Computed values

As2SSe2 (C2/m) / HSE06+D3(BJ) / calculated band gap 0.9 eV; vs experimental value: As2SSe2 (amorphous): optical gap = 1.62 eV (298 K, glass; edge at 15% transmission, 0.178 cm thick (absorption about 8 cm-1), optical transmission)
InAt$_3$ (C2/m), ultrathin sheet, 1 layer / rVV10 / hole mass (harmonic mean over directions) 0.460 m_e
Sn$_2$SrSe$_3$ (P$\bar{3}$m1), (10$\bar{1}$0) face, 14.8 Å film / HSE06 hybrid DFT / calculated band gap 1.0 eV
Ga$_6$Te$_3$SeS$_2$ (Cm), Ga-site Al (AlGa) (site 4 of 6), 1 in 18 / PET-OMat-S+D3(BJ) (machine-learned potential) / substitution energy 0.0 eV
Hf₂MoWO₁₀ (Pm, No. 6) / DFT-LDA / mean electron mass 0.87 m_e
CrPt5P (P4/mmm), Co substituting for Cr, 1 in 4 / r2SCAN meta-GGA / lattice constant a 3.900 Å / lattice constant c 6.919 Å / mean distance from the doped site to its 12 nearest neighbours 2.785 Å / change in volume per atom -0.299 %
PdPtFe$_2$ (P4/mmm), (110) face, 9.5 Å film / r2SCAN meta-GGA (remark: doubtful: it includes the strain energy of another functional's geometry) / surface energy 2.1 J/m2
TiPdSi (P-62m), (10-10) surface, 3.7 Å film / MS-B86bl / density of states within about 0.2 eV of the Fermi level 1.147 states/eV per atom